An In atom (with a share of the trapped electrons; neighbours O at 2.13, 2.16 and 2.18 Å; nearest metal In at 2.80 Å; 3.43 Å from the defect) at interstitial H (charge -1; as a hydroxyl; nearest metals Zn at 2.2 Å, Ga at 2.4 Å, Ga at 2.6 Å, In at 2.7 Å and Ga at 3.1 Å) in non-crystalline InGaZnO₄ was studied in HSE06 ΔSCF on r2SCAN geometries (remark: not checked against measurements; a learned potential made the glass; the structure isn't a minimum in HSE06; metals trap two of the electrons, and in HSE06 such forms are almost never as stable as charge +1; includes a lasting rearrangement of the glass; without the cell's charged background, about 0.2 eV higher per unit of positive charge), where its core-level In 3d binding-energy shift (relative to its element's mean in the defect-free film) equals 0.05 eV.